First-principles data

Q: What does TASK on r2SCAN geometries give for R3m InGaZnO₄ with Lu substituted for 6.25% of the Ga atoms (7.7×10²⁰ cm⁻³) (Ga and Zn on separate crystal planes, periodically arranged neutral dopants, cell fixed to the undoped r2SCAN one, spin-orbit interaction omitted) (remark: not checked against measurements)?
A: The band velocity relative to the undoped band's (corrected for the array's band folding, conduction band, at the level that one electron per dopant would reach) is 0.99, the spectral weight kept by the unfolded band (conduction band, at the level that one electron per dopant would reach) is 98 %, the share of the band on Lu (conduction band, at the level that one electron per dopant would reach) is 0.6 % and the share of the band on the replaced atom before doping (conduction band, at the level that one electron per dopant would reach) is 1.1 %.

Q: What does LAK on r2SCAN+rVV10 geometries give for 2H-MoTe₂ (P63/mmc) substitutionally doped with antimony to 5.4×10²⁰ cm⁻³ (2.08% of the tellurium sites) (layered crystal in bulk form, neutral dopant superlattice, r2SCAN+rVV10 cell parameters of the undoped host, SOC excluded) (remark: not checked against measurements; the mass is rough, as the band is strongly mixed)?
A: The band velocity relative to the undoped band's (corrected for the array's band folding, at the Fermi surface) is 1.07.

Task: estimate the LAK on r2SCAN geometries result for InGaZnO4 (R3m) with Ti on 4% of the In sites (4.9×10²⁰ cm⁻³) (crystal with Ga and Zn in separate layers, periodic array of neutral dopants, at the undoped r2SCAN lattice, no spin-orbit coupling) (remark: not checked against measurements; the mass is rough, as the band is strongly mixed).
Answer: band velocity relative to the undoped band's (corrected for the array's band folding, at the Fermi surface) 0.71

Q: What does DFT (r2SCAN) give for α-Ga₂O₃:Al (R-3c) with Al_Ga on 3.12% of Ga sites, 1.3×10²¹ cm⁻³ (neutral dopants arranged periodically, fixed undoped r2SCAN cell, without spin-orbit interaction) (remark: not checked against measurements)?
A: The band velocity relative to the undoped band's (corrected for the array's band folding, conduction band, at the level that one electron per dopant would reach) is 0.99, the spectral weight kept by the unfolded band (conduction band, at the level that one electron per dopant would reach) is 99 %, the share of the band on Al (conduction band, at the level that one electron per dopant would reach) is 0.4 % and the share of the band on the replaced atom before doping (conduction band, at the level that one electron per dopant would reach) is 1.6 %.